Calculated properties

formula	symmetry	case	experimental value	functional	remark	conduction-band effective mass [m_e]
CsRbTeSe	P3m1	-	-	sX-LDA	-	0.26
Pb4Zr3O10	I4/mmm	-	-	DFT-PBEsol	-	0.39
Sr3Mg2Cu2As4	P-3m1	-	-	DFT-HSE06	-	0.36
Y2O2Te	I4/mmm	+2% biaxial strain in the (110) plane	-	DFT (LDA)	doubtful	1.83
Al4AsP3S8Se8	C2	-	-	DFT-HSE06	-	0.81
γ-Si3N4	-	+1.6% uniaxial strain along [110]	Si3N4 (amorphous): electron mass 0.5 m_e (film, approximate value)	DFT-HSE06	-	0.37
Cd3Zn5S4Se4	P3m1	at 2 GPa	-	DFT-PBEsol	-	0.11
NaBaTiBiO6	F-43m	-	-	DFT-r2SCAN	-	0.35
C46H26Br6N8O12	P-1	at 1 GPa	-	rVV10	doubtful	5.39
Xe	Im-3m	-	-	rVV10	-	0.36
PbCdSeTe	P3m1	-	-	DFT-PBEsol	-	0.33
Mg2SnO4	C2/m	-	-	DFT (LDA)	-	0.29
davemaoite (CaSiO3)	Pm-3m	-	-	DFT-HSE06	-	0.37
CaGa4O7	C2/c	+1.6% uniaxial strain along [100]	-	DFT-r2SCAN	-	0.37
Fe2As2N3Br3	P1	on the lattice of Fe2P2N3Br3	-	MS0	-	1.12
CsNaBr2	P4/nmm	-	-	DFT-HSE06	-	0.37
SnPt3S8	C2/m	+2.4% biaxial strain in the (100) plane, other dimensions held	-	r²SCAN+rVV10	doubtful	0.44
Al2Te2S3	C2/m	-	-	PBEsol+D3	doubtful: it relaxed to a cell whose proportions differ from the given one's by over 8%	0.47
Cd3Mg2Te5	R3m	+0.8% biaxial strain in the (0001) plane	-	DFT-r2SCAN	-	0.13
Sr4Al6O12Te	I-43m	-	-	mBJ	-	0.47
C5H8Te3	C2/c	at 4 GPa	-	rVV10	-	0.41
CI3F	Pnma	at 4.5 GPa	-	rVV10	doubtful	1.07
AgH2OCl	Pmma	+2% biaxial strain in the (001) plane	-	DFT-r2SCAN	-	0.38
MgHgZn3S5	Imm2	on the lattice of MgHgZn3Se5	-	rSCAN	-	0.17